Simulation summary

compound; system; functional; remark; result
solute Au atom at the [001] symmetric tilt CSL boundary Σ17(410) in fcc Cu; Cu substitutional site, 2.2 Å off the boundary plane, 1 solute/0.79 nm²; r2SCAN meta-GGA; this method missed its lab check; segregation energy from a substitutional site in bulk Cu (negative if bound) -0.21 eV
ruthenium at the coincidence-site-lattice interface between copper (111) and tantalum-terminated rock-salt TaN(111); one solute atom per 0.72 nm², with TaN strained -2.3% and -2.3% to fit a 13:9 surface-cell match at 13.9° rotation; r2SCAN meta-GGA; "not checked against measurements; an idealized interface, with no sites tried inside the TaN; the partner has distorted"; segregation energy from a substitutional site in bulk Cu (negative if bound) (most stable site) -0.81 eV